First-principles data

When amorphous Si4O5N2 with one added Ca atom (defect charge +1, EF at mid-gap, mean over cells (lowest-energy site in each)) is calculated with r²SCAN (remark: not checked against measurements; a learned potential made the glass), the solution energy (against bulk Ca) is -1.77 eV and the solution energy (against a free Ca atom) is -3.88 eV.